formula; space group; system; functional; remark; result
Sc2InGaO6; Cm; +2.4% biaxial strain in the (001) plane; DFT (PBEsol); -; electron effective mass m* 0.43 m0
PtCu4Al2; R3m; -; PET-OMAD-S (machine-learned potential); without LO-TO splitting; highest optical phonon frequency at Γ 345 cm-1
Al2PAs; Cm; -0.8% biaxial strain in the (001) plane; HSE06@PBE; -; calculated VBM–CBM gap 2.14 eV
MgZnO2; P3m1; P3m1 order with 50% unlike pairs; DFT (PBE); -; ΔE relative to the P3m1 ordered structure (33% unlike pairs) -2.752 meV/atom
VTiTaC3; I4mm; -0.8% biaxial strain in the (001) plane; DFT (PBEsol); -; "N(E) within ~0.2 eV of E_F 0.429 states/eV per atom; total energy per atom referenced to zero strain 3.127 meV/atom; average in-plane normal stress (+ tensile, − compressive) -6.326 GPa"
Ta2NbSbO10; Pm; +2% uniaxial strain along [100], other dimensions held; DFT (PBE); -; calculated lowest direct band-gap energy E_dir 1.468 eV
Cr3AlB4; Pmmm; -1.5% uniaxial strain along [010]; r2SCAN meta-GGA; -; N(E) within ~0.2 eV of E_F 0.402 states/eV per atom
RuNiCu2; Cm; -; PET-OMat-S (machine-learned potential); -; "arithmetic mean of the Voigt and Reuss shear moduli 58.70 GPa; Young's modulus E in the Hill approximation 159.2 GPa; Voigt-Reuss-Hill Poisson ratio ν_VRH 0.356; longitudinal sound velocity v_l (polycrystalline) 5.182 km/s; polycrystalline shear wave velocity 2.451 km/s; elastic Debye temperature θ_D 356.8 K"